AsP [C2/m] / r2SCAN+rVV10 / volume per atom: 19.2 A^3/atom
Nd3Si2S8Br [C2/c], (110) surface, ending in half a plane of Br over Nd, from the bulk band edges / HSE06 (remark: 4f levels left out) / ionization energy: 6.92 eV